First-principles data

Task: estimate the PET-MAD-S 1.6 (machine-learned potential) result for Ti4MoWC4 in Pm (+1.5% biaxial strain in the (001) plane, other dimensions held).
Answer: lowest zone-center optical phonon frequency (negative if imaginary) 98.76 1/cm

Q: What does WC give for cubic NbSb in P213?
A: The electronic DOS in a window of about ±0.2 eV centered on the Fermi energy is 0.802 states/eV per atom.